| Formula | Symmetry | Method | Density ρ [g/cm^3] | Energy above the convex hull of competing phases [meV/atom] | Cohesive energy [eV atom⁻¹] | N(EF) [per eV per atom] |
|---|---|---|---|---|---|---|
| Sr4SnRuO8 | P4/mmm | DFT-r2SCAN | 5.80 | 15 | 5.30 | 0.18 |